First-principles data

Formula; Space group; Theory; Mass density [g/cm3]; Mean NN distance [angstrom]; Length of lattice vector a [angstrom]; c-axis length [angstrom]; Average of the 4 shortest interatomic distances from the Pb site [angstrom]
Mg2PbHg4Te7; R3m, No. 160; HSE06 hybrid DFT; 6.351; 2.845; 4.641; 82.06; 3.142